Computed values

Compound; Symmetry; System; Method; Remark; Result
Al (aluminum); Fm-3m; Br bound to a monovacancy, vacancies in equilibrium, under 1 bar of Br2, if no compound forms; r²SCAN; not checked against measurements; "log10 of the equilibrium concentration of dissolved Br in atoms per host atom at 100 °C -34.2; log10 of the equilibrium concentration of dissolved Br in atoms per host atom at 400 °C -20.6; log10 of the equilibrium concentration of dissolved Br in atoms per host atom at 800 °C -14.3"
free pair of neutral hafnium and mercury atoms; -; lowest electronic state found, relative to the separate atoms; scalar-relativistic ωB97M-V; "not checked against measurements; lacks spin-orbit coupling, which matters here"; "interaction energy at a separation of 1.8 Å 11.78 eV; interaction energy at a separation of 2 Å 5.266 eV; interaction energy at a separation of 2.2 Å 2.169 eV; interaction energy at a separation of 2.4 Å 0.734 eV; interaction energy at a separation of 2.6 Å 0.111 eV; interaction energy at a separation of 2.8 Å -0.126 eV"